Computed values

Within r²SCAN, MoRu6Al5(001) surface (Immm) (outermost layer Ru2Al2, subsurface MoRu2Al) is found to have a workfunction of 4.69 eV.
Sc3Hf2Si4(100) surface (P41212) (outermost layer Si, subsurface a half-occupied layer of Sc2Hf2 and ScHfSi) was studied in r²SCAN, where its workfunction equals 3.93 eV.